ScNpTiO6 (P42nm) / r²SCAN / electron band mass: 4.70 m₀